| crystal | symmetry | system | method | remark | work-function shift Δφ with respect to the clean surface [eV] |
|---|---|---|---|---|---|
| cubic copper | Fm-3m, no. 225 | atomic phosphorus adsorbed on the (111) surface, unreconstructed, with the A step (close-packed, with a square microfacet), on the vicinal (557) surface with terraces 12.4 Å wide, one P per 7.6 Å of step, with P in the terrace's middle, in an hcp hollow, bonded to 3 Cu of the terrace | GGA-PBEsol | converged only to about 0.04 eV | 0.14 |